First-principles data

Formula  System  Functional  Remark  log10 prefactor (s⁻¹, incl. ZPE term, 25 °C)  Decadic logarithm of the rate coefficient in s⁻¹ for a molecule in the site neighbouring the bond at 400 °C  log10 of the reaction rate per bond in s⁻¹ at 400 °C, in equilibrium with the gas at 1 bar  log10 prefactor (s⁻¹, incl. ZPE term, 400 °C)  Decadic logarithm of the rate coefficient in s⁻¹ for a molecule in the site neighbouring the bond at 900 °C  log10 of the reaction rate per bond in s⁻¹ at 900 °C, in equilibrium with the gas at 1 bar
low-density amorphous SiO$_{2}$  reaction Si-O + HCl → Si-Cl + H-O of one molecule with one Si-O bond, single reaction site picked for a low TS: breaking bond 1.62 Å, first shell of attacked Si 4 O, first shell of leaving O 2 Si, angle at leaving atom 123°  transition-state theory on r2SCAN+rVV10  not checked against measurements; the glass is a bond-switching model; the attacked bond doesn't fully break; no tunnelling or back reaction  12.2  4.6  0.8  11.7  7.5  2.9